At the r2SCAN meta-GGA level, CeCo9Si4 (cerium cobalt silicide) [I4/mcm] (remark: the magnetic order is undecided) shows a magnetic moment of 0.78 μB/atom.

According to DFT (PBE), WOsB4 (tungsten osmium boride) [Pmma] has a magnetic moment of 0.00 μB/atom.

At the r2SCAN meta-GGA level, Ba2ScRuO6 (barium scandium ruthenium oxide) [P4/mmm] shows a formation energy of -2.66 eV/atom.

According to r²SCAN+rVV10, Sb2Te2S [Pm] has an energy above competing phases of 28 meV/atom.

According to r2SCAN meta-GGA, YAl2Ge [P4/mmm] has a magnetic moment of 0.00 μB/atom.

According to r2SCAN meta-GGA, ScTiSiP [Cmcm] has a formation energy of -1.19 eV/atom.

According to DFT (PBEsol), Tl2PtI6 (thallium platinum iodide) [P4/mnc] (compare: mixture) has a volume in PBEsol of 34.59 Å³ per atom and a formation energy in PBEsol of -0.367 eV per atom.

According to r2SCAN meta-GGA, NbSeBr [R3m] has a volume of 24.2 Å³/atom.

At the r²SCAN+rVV10 level, Ru3As4Te2 [P2_1/c] shows a volume of 18.7 Å³/atom.

At the DFT (PBE) level, Eu2AlTaO6 (europium aluminum tantalum oxide) [R-3] shows a largest atomic moment of 6.66 μB, a magnetisation of 1.36 T and a lead of parallel spins over the best other order of 1 meV per magnetic atom.

At the DFT (PBEsol) level, the Tm-Pt-Hg compound TmPt4Hg [F-43m] shows a volume of 17.5 Å³/atom.

According to r2SCAN meta-GGA, LaScTeSe2 [Pnma] has a magnetic moment of 0.00 μB/atom.